Calculations on a two-dimensional (2D) nanosheet of Sb2S3 (diantimony trisulfide) with DFT (LDA) yield a computed band-gap energy of 1.10 eV.
With PET-OMat-S (machine-learned potential), we obtain for NiCoB (Fmmm) a minimum optical phonon frequency ω_min at the Γ point (imaginary modes negative) of 127.7 1/cm.
Calculations on CsTlF3 (Fm-3m) with DFT-r2SCAN yield an electron effective mass m* of 0.65 m_0.
In experiments on CsCl (CsCl type, Pm-3m), the band gap is 8.3 eV (mostly low-temperature values). With GW (G0W0@PBE), we obtain for beta-caesium chloride a computed band-gap energy of 7.63 eV.